DFT results

clean m-HfO<sub>2</sub>(-111), one impact of a neutral 50 eV Xe atom, normal impact, in-plane distance from the aim point 0.80 Å for O (depth 1.2 Å) and 1.59 Å for Hf (depth 1.2 Å), sample at 0 K, depths referenced to the topmost host atom, negative outward by r²SCAN molecular dynamics (remark: one trajectory, not a mean) -> net potential-energy increase ΔE<sub>p</sub> after 45.7 fs 19.58 eV, net potential-energy increase ΔE<sub>p</sub> after 51.6 fs 18.68 eV, net potential-energy increase ΔE<sub>p</sub> after 126.6 fs 30.65 eV, net potential-energy increase ΔE<sub>p</sub> after 252.4 fs 28.91 eV, net potential-energy increase ΔE<sub>p</sub> after 404.6 fs 18.80 eV, net potential-energy increase ΔE<sub>p</sub> after 494.6 fs 16.10 eV